Simulation summary

[DFT (PBE)] Zn4HfSiO8 (I-4, #82), neutral Hf self-interstitial (Hf_{i}), 28-atom cell, μ_i = μ_i(pure element) (remark: doubtful: it includes the strain energy of another functional's geometry): defect formation energy = 1.91 eV